compound & method & remark & 0 K thermochemical limit for the reaction [eV] \\
\hline
dissociation of an isolated AlCl3(C2H4) molecule into AlCl2(C2H4) and Cl⁻ upon capture of a free electron & B2GP-PLYP-D3(BJ)//ωB97X-D3(BJ) & not checked against measurements & 0.90 \\